DFT results

| Crystal | Space group | System | experiment | Functional | Remark | Result |
|---|---|---|---|---|---|---|
| MoCp(CO) adsorbed on Mo(321) | - | - | - | r2SCAN+rVV10//rev-vdW-DF2 | the same calculation in rev-vdW-DF2 missed its lab check | E_f (vs. Mo(s), CH4(g), H2O(g), H2(g)) 4.40 eV |
| C1 (CaF2-type) CoSi2 with Sb substituted on Si sites at the Σ11 (113)[1-10] symmetric tilt grain boundary | - | one solute per 0.94 nm² of boundary area | - | RPBE | not checked against measurements; the fracture surfaces are metastable | Rice-Wang embrittlement energy per solute atom, signed negative for embrittlers and positive for cohesion enhancers, solute at its lowest-energy site on either fracture surface -1.92 eV |
| aluminum (331) | Fm-3m | off-cut from (111), not reconstructed | Al (fcc, Fm-3m): work function 4.2 eV (photoelectric) | r2SCAN+rVV10 on rescaled PBEsol geometries | not checked against measurements | work function φ 4.09 eV |
| perovskite superlattice with SrTiO3 and BaTiO3 layered parallel to the (110) plane | - | 2 and 2 cation planes in turn, stress-free, space group Pc, pseudocubic axes a ≤ b | - | PBEsol on r2SCAN+rVV10 geometries | not checked against measurements | ⟨Z*_aa⟩ of Ti 6.60 e; site-averaged b-axis Born effective charge of titanium 6.60 e; mean titanium Born dynamical charge along c 6.80 e; ⟨Z*_aa⟩ of O -3.09 e; site-averaged b-axis Born effective charge of oxygen -3.09 e; mean oxygen Born dynamical charge along c -3.16 e |
| 4H-SiC | P63mc | O on C's site next to a vacancy of Si, on the hexagonal site of C and the quasi-cubic site of Si, net spin 1 μB at charge -1 and 0 μB at charge -2 | - | DFT-r2SCAN | such energies were too low in their lab check | vertical PL energy, conduction band electron captured by the defect at q = -1 0.28 eV; vertical absorption energy for exciting an electron from the defect at charge -2 to the conduction band 0.92 eV; vertical emission energy for radiative hole capture at charge state -2 1.69 eV; E_abs for hole photoemission to the valence band from q = -1 (vertical) 2.33 eV |
| CH2CC adsorbed on Si-terminated IrSi(011) (axes b < a < c) | - | - | - | rev-vdW-DF2 | this method missed its lab check | formation energy w.r.t. CH4(g) + H2(g) 4.46 eV |
| a-InGaZnO4 | - | Zn atom (bonded to 5 O; 3.44 Å from the defect) at interstitial H (charge -1; as H on metal; nearest metals Zn at 1.7 Å, Ga at 1.9 Å, In at 3.0 Å, In at 3.3 Å and Zn at 3.4 Å) | - | HSE06 on r2SCAN geometries | such values missed their lab check; a learned potential made the glass; usually not the lowest form at this charge | C_Q(⁶⁷Zn) 21.8 MHz |
| V_O complex with 2 N replacing 2 neighboring O, near the a-HfO2/a-InGaZn4O7 interface | - | 0.6 Å into the a-InGaZn4O7 from interface 1 | - | DFT-HSE06 | one site in one model; one charge is only metastable; the glass itself may hold the carrier; this method missed its lab check | thermodynamic transition level ε(-1/-2) relative to the valence band maximum of amorphous InGaZn4O7 2.90 eV |
| cation-codoped polar orthorhombic HfO2 containing La (6.25% of cation sites) and Nb (6.25% of cation sites) | - | fully relaxed, single Hf28La2Nb2O64 SQS | - | DFT-PBEsol | - | average low-frequency dielectric constant at constant strain 24.8; long-axis (a) static dielectric constant, strain-clamped 21.9; strain-clamped static dielectric constant ε_bb 27.7; low-frequency dielectric constant along [001], the polar axis, at constant strain 25.0 |
| H3O⁺-mediated In–Sb bond hydrolysis in InCl2(H2O)–SbH2 (InSb cluster model) in aqueous solution | - | hydrolysis reaction, 3 additional explicit waters, etchant concentration 1 mol/L | - | ωB97M-V/SMD//B3LYP-D4 | this method missed its lab check; the change with temperature is unreliable; the metal has fewer neighbors than in many solids, so may react far more easily than its film; the metal may hold too few waters; ωB97M-V's barriers on metals are below measured ones | ΔG‡ at 80 °C (maximum rise in G from the reactants or any prior minimum) 120.2 kJ/mol; log10 of the reaction rate per bond in 1/s from the Eyring equation at 80 °C with 1 M etchant -4.9; ΔG‡ at 160 °C (maximum rise in G from the reactants or any prior minimum) 136.7 kJ/mol; log10 of the reaction rate per bond in 1/s from the Eyring equation at 160 °C with 1 M etchant -3.5 |
| electron-impact fragmentation of SbH2F gas into the cation SbHF⁺ and the atomic anion H⁻ | - | - | - | B2GP-PLYP-D3(BJ)//ωB97X-D3(BJ) | not checked against measurements | E_th (thermochemical, 0 K) 10.78 eV |
| Si(100)-(2×1), with one F on each dimer atom | - | etch step (*Ge)(*Si)SiF2 + HF(g) → (*Ge)SiF3 + *SiH (HF breaking the Si-Si back bond; once the site has reacted with 1 F2; Ge in place of one of the site's Si neighbours), 1.18 nm² cell | - | rev-vdW-DF2//r2SCAN+rVV10 | r2SCAN+rVV10 missed its lab check on barriers | activation barrier relative to the adsorbed reactants 1.34 eV; E_TS (relative to separated reactants) 1.04 eV; energy barrier for the reverse reaction 2.16 eV; largest energy rise from any state to a later one on the reaction profile (overall barrier) 1.34 eV |